DFT results

DFT-r2SCAN predicts that the (100) facet of Rb<sub>2</sub>Zn<sub>5</sub>Sb<sub>4</sub> in Cmcm has an ionisation energy of 2.66 eV.
DFT-HSE06 gives GaSiSe in R-3m a calculated minimum vertical gap between the valence and conduction bands of 1.59 eV.